First-principles data

crystal  space group  theory  remark  result
AsBi2  Imma  r²SCAN+rVV10  -  calculated density 8.62 g/cm3; formation energy with respect to competing phases 128 meV/atom; atomisation energy per atom 2.60 eV/atom; total density of states (TDOS) at E_F 0.16 per eV per atom
DyInNi4  F-43m  r2SCAN  4f levels left out  computed electronic band gap 0.0 eV